Calculated properties

Si on N's site next to Si on N's site in beta-Si3N4 (P63/m) (in its lowest form at each charge) was studied in DD-r2SCAN (remark: its two charges lie on unlike sites or axes; not checked against measurements), where its transition level above valence band (0/-2) equals 5.58 eV, its pressure coefficient of the transition level's height above the valence band (0/-2) equals -30 meV/GPa and its pressure coefficient of the transition level's depth below the conduction band (0/-2) equals 44 meV/GPa.
Ba on Zn's site in MgZn3Se4 (P-43m) (an ordered alloy) was studied in DFT-HSE06 (remark: a charge may not be stable; the host's gap may be too narrow), where its transition level above valence band (+1/0) equals 0.04 eV and its transition level below conduction band (+1/0) equals 2.60 eV.
Within r2SCAN+rVV10, interstitial Cl inside the layer in free-standing monolayer ZrNCl (β) (remark: the same atoms are lower as another defect; its charges may be different centres; such values missed their lab check) is found to have a transition level above valence band (0/-1) of 2.01 eV, a transition level below conduction band (0/-1) of 0.18 eV and a transition level relative to the vacuum level (0/-1) of -4.93 eV.
The N<sub>O</sub>–Sn<sub>In</sub> complex in ZnGaInO<sub>4</sub> (P2/m) (cation-ordered model, In site with 6 nearest-neighbour O averaging 2.19 Å, O site with 1 Ga and 3 In nearest neighbours averaging 2.15 Å, net spin moment 1 μB for charge +1 and 0 μB for charge 0) was studied in DFT-HSE06 (remark: the pair isn't bound at some charges), where its transition level above valence band (+1/0) equals 0.96 eV and its transition level below conduction band (+1/0) equals 2.06 eV.
free-standing single layer of 1T-PtSe<sub>2</sub> with one adsorbed yttrium atom was studied in DFT-HSE06 (remark: the same atoms are lower as another defect; such values missed their lab check), where its transition level above valence band (+1/0) equals 0.70 eV, its transition level below conduction band (+1/0) equals 1.28 eV, its transition level relative to the vacuum level (+1/0) equals -5.43 eV, its transition level above valence band (0/-1) equals 1.15 eV, its transition level below conduction band (0/-1) equals 0.82 eV and its transition level relative to the vacuum level (0/-1) equals -4.98 eV.
An Ag<sub>i</sub> center in tetragonal perovskite TiBaO<sub>3</sub> was studied in G0W0@r2SCAN + r2SCAN relaxation energies (remark: the perfect host is probably unstable at 0 K; a lower state may be missing; less sure for a partly filled d or f shell; the host's gap is unsure; not converged with the cell's size; not checked against measurements), where its transition level above valence band (+3/+2) equals 1.14 eV and its transition level above valence band (+2/+1) equals 1.68 eV.
Within DFT-HSE06, an adjacent Nb-on-Mo and O-on-Se substitution pair in suspended monolayer 2H-MoSe<sub>2</sub> (remark: the carrier is lower when delocalised; such values missed their lab check) is found to have a transition level above valence band (+1/0) of -0.29 eV, a transition level below conduction band (+1/0) of 2.27 eV and a transition level relative to the vacuum level (+1/0) of -6.01 eV.
Within G0W0@r2SCAN + r2SCAN+rVV10 relaxation energies, a Ce<sub>Mo</sub> center in 3R-MoS<sub>2</sub> (R3m) (remark: not converged with the cell's size; less sure for a partly filled d or f shell; a lower state may be missing; not checked against measurements) is found to have a transition level above valence band (0/-1) of 0.05 eV.
Within DFT-r2SCAN, a W<sub>Si</sub> center in zinc-blende SiGe (ordered alloy, lowest-energy configuration for each charge state) (remark: the same atoms are lower as another defect; the spin is unsure; one charge would lose its carrier to a band; not checked against measurements) is found to have a transition level above valence band (0/-1) of 0.82 eV, a pressure coefficient of the transition level's height above the valence band (0/-1) of -6 meV/GPa and a pressure coefficient of the transition level's depth below the conduction band (0/-1) of -11 meV/GPa.
B on Ga's site next to Li on Ga's site in wurtzite GaN (P63mc) (net spin 1 μB at charge -1 and 0 μB at charge -2) was studied in HISS (remark: this method missed its lab check), where its transition level above valence band (-1/-2) equals 1.84 eV and its transition level below conduction band (-1/-2) equals 2.22 eV.
Ti on W's site in free-standing monolayer 2H-WTe2 was studied in rev-vdW-DF2 (remark: such values missed their lab check), where its transition level above valence band (-1/-2) equals 1.12 eV, its transition level below conduction band (-1/-2) equals -0.02 eV and its transition level relative to the vacuum level (-1/-2) equals -3.78 eV.
Within DD-RSH-CAM, a Bi<sub>Zn</sub> center in ZnMgO<sub>2</sub> (Pmc2<sub>1</sub>) (atomically ordered alloy) (remark: spin-orbit coupling matters here, and is left out; the host's gap may be too wide) is found to have a transition level above valence band (+3/+2) of 1.74 eV, a transition level below conduction band (+3/+2) of 3.99 eV, a transition level above valence band (+2/+1) of 2.13 eV and a transition level below conduction band (+2/+1) of 3.60 eV.
Within DFT-HSE06, the Zn<sub>Si</sub>–Cr<sub>i</sub> complex in diamond cubic Si (Fd-3m) (N↑ − N↓ equivalent to 3 μB at q = +1 and 4 μB at q = 0) is found to have a transition level above valence band (+1/0) of 0.41 eV and a transition level below conduction band (+1/0) of 0.74 eV.
Within r2SCAN with HSE06 band edges, vanadium at the Al position in Al<sub>3</sub>InP<sub>4</sub> (P-43m) (atomically ordered alloy) (remark: less sure for a partly filled d or f shell; the host's gap may be too narrow; this method missed its lab check) is found to have a transition level above valence band (+1/0) of 0.49 eV, a transition level below conduction band (+1/0) of 1.91 eV, a transition level above valence band (0/-1) of 1.99 eV and a transition level below conduction band (0/-1) of 0.41 eV.
Within DD-r2SCAN, an Al<sub>i</sub> center in α-Al<sub>2</sub>O<sub>3</sub> (N↑ − N↓ equivalent to 0 μB at q = +3 and 1 μB at q = +2) (remark: one charge is never the lowest (negative U)) is found to have a transition level above valence band (+3/+2) of 8.02 eV and a transition level below conduction band (+3/+2) of 2.13 eV.
Within DFT-r2SCAN, the F<sub>C</sub>–V<sub>C</sub> complex in 4H-SiC (P6<sub>3</sub>mc) (both defects at cubic (k) sites of the C sublattice, net magnetic moment 0 μB at q = +3 and 1 μB at q = +2, not the lowest-energy form but a metastable one at q = +3) (remark: this method missed its lab check) is found to have a transition level above valence band (+3/+2) of 0.50 eV and a transition level below conduction band (+3/+2) of 2.10 eV.
A Se<sub>P</sub> center in AlGa<sub>3</sub>P<sub>4</sub> (P-43m) (atomically ordered alloy) was studied in DD-RSH-CAM + a hydrogenic model with r2SCAN's band mass (remark: this method missed its lab check), where its transition level above valence band (+1/0) equals 2.33 eV and its transition level below conduction band (+1/0) equals 0.04 eV.
Within DFT-r2SCAN, Mg on Si's site next to Sn on Si's site in alpha-quartz SiO2 (P3221) (in its lowest form at each charge) (remark: not checked against measurements) is found to have a transition level above valence band (-1/-2) of 2.57 eV, a pressure coefficient of the transition level's height above the valence band (-1/-2) of 46 meV/GPa and a pressure coefficient of the transition level's depth below the conduction band (-1/-2) of 47 meV/GPa.
An As<sub>i</sub> center in orthorhombic perovskite ZrPbO<sub>3</sub> (Pbam) was studied in r2SCAN with HSE06 band edges (remark: a lower state may be missing; the host's gap is unsure), where its transition level above valence band (+3/+2) equals 2.17 eV, its transition level below conduction band (+3/+2) equals 1.68 eV, its transition level above valence band (+2/-1) equals 2.33 eV, its transition level below conduction band (+2/-1) equals 1.53 eV, its transition level above valence band (-1/-3) equals 2.82 eV and its transition level below conduction band (-1/-3) equals 1.03 eV.
The N<sub>O</sub>–Si<sub>Hf</sub> complex in hafnon (HfSiO<sub>4</sub>) (charge-state-specific ground-state geometry) was studied in DD-r2SCAN (remark: not checked against measurements), where its transition level above valence band (0/-1) equals 3.43 eV, its pressure coefficient of the transition level's height above the valence band (0/-1) equals 34 meV/GPa and its pressure coefficient of the transition level's depth below the conduction band (0/-1) equals -10 meV/GPa.
complex of Co_W and a nearby H adatom in unsupported monolayer 2H-WSe<sub>2</sub> was studied in r2SCAN+rVV10 with spin–orbit coupling (remark: such values missed their lab check), where its transition level above valence band (-1/-2) equals 1.78 eV, its transition level below conduction band (-1/-2) equals -0.37 eV and its transition level relative to the vacuum level (-1/-2) equals -3.31 eV.
Within r2SCAN+rVV10 with HSE06 band edges, As on Se's site in orthorhombic Sb2Se3 (Pnma) (on the 4c site with 5 Sb neighbours at a mean 3.00 Å) (remark: an unsure finite-size correction; this method missed its lab check) is found to have a transition level above valence band (+5/-1) of 0.42 eV and a transition level below conduction band (+5/-1) of 0.99 eV.
The Ga<sub>Zr</sub>–Ge<sub>Zr</sub> complex in monoclinic ZrO<sub>2</sub> (P2<sub>1</sub>/c) (charge-state-specific ground-state geometry) was studied in DFT-r2SCAN (remark: its two charges lie on unlike sites or axes; not checked against measurements), where its transition level above valence band (-1/-3) equals 3.19 eV, its pressure coefficient of the transition level's height above the valence band (-1/-3) equals 42 meV/GPa and its pressure coefficient of the transition level's depth below the conduction band (-1/-3) equals -41 meV/GPa.
Within DD-RSH-CAM, a Mo<sub>i</sub> center in stibnite Sb<sub>2</sub>S<sub>3</sub> (Pnma) (remark: a lower state may be missing; less sure for a partly filled d or f shell; this method missed its lab check) is found to have a transition level above valence band (+5/+3) of 0.36 eV and a transition level below conduction band (+5/+3) of 1.46 eV.
The Cu<sub>Ga</sub>–Si<sub>As</sub> complex in zinc-blende GaAs (F-43m) (charge-state-specific ground-state geometry) was studied in DFT-HSE06 (remark: the pair may not be bound), where its transition level above valence band (-1/-2) equals 0.74 eV, its pressure coefficient of the transition level's height above the valence band (-1/-2) equals 13 meV/GPa and its pressure coefficient of the transition level's depth below the conduction band (-1/-2) equals 104 meV/GPa.
The Ga<sub>Al</sub>–N<sub>i</sub> complex in wurtzite AlN (P6<sub>3</sub>mc) (charge-state-specific ground-state geometry) was studied in DFT-HSE06 (remark: not checked against measurements), where its transition level above valence band (+3/+2) equals 0.22 eV, its pressure coefficient of the transition level's height above the valence band (+3/+2) equals -14 meV/GPa and its pressure coefficient of the transition level's depth below the conduction band (+3/+2) equals 58 meV/GPa.
A Ca<sub>B</sub> center in zinc-blende BP (F-43m) was studied in DD-RSH-CAM (remark: this method missed its lab check), where its transition level above valence band (0/-1) equals 1.42 eV and its transition level below conduction band (0/-1) equals 0.53 eV.
Within DFT-r2SCAN, an O<sub>F</sub> center in fluorite CaF<sub>2</sub> (N↑ − N↓ equivalent to 0 μB at q = +1 and 1 μB at q = 0) (remark: this method missed its lab check) is found to have a transition level above valence band (+1/0) of 0.96 eV and a transition level below conduction band (+1/0) of 7.07 eV.
The Y<sub>Zr</sub>–V<sub>O</sub> complex in ZrHfO<sub>4</sub> (Pc) (O site, 1 Hf + 2 Zr neighbours at a mean 2.11 Å, net moment 1 μB at charge -2 and 0 μB at charge -3) was studied in DFT-HSE06 (remark: one charge is never the lowest (negative U); the pair isn't bound at some charges), where its transition level above valence band (-2/-3) equals 5.24 eV and its transition level below conduction band (-2/-3) equals 0.38 eV.
Within r2SCAN+rVV10 on r2SCAN geometries, an extra Zn atom in amorphous La2Si2O7 (mean over cells' lowest sites) (remark: not checked against measurements; a learned potential made the glass) is found to have a transition level above valence band (+2/0) of 3.55 eV.
A W<sub>i</sub> center in luzonite AlGa<sub>3</sub>As<sub>4</sub> (atomically ordered alloy) was studied in DFT-HSE06 (remark: a lower state may be missing; spin-orbit coupling matters here, and is left out; less sure for a partly filled d or f shell; a charge may not be stable; this method missed its lab check), where its transition level above valence band (+3/+2) equals 0.00 eV and its transition level below conduction band (+3/+2) equals 1.67 eV.
Sn dissolved interstitially in a-SiCN:H with 21% H (mean over the most stable site of each cell) was studied in DFT-r2SCAN (remark: not checked against measurements; the glass is a bond-switching model; the guest binds to a flaw of the glass in some cells; charge or spin leaves the guest in some cells; a charge between them is left out, as it didn't stay on the guest; inside a band), where its transition level above valence band (+4/+2) equals -0.17 eV.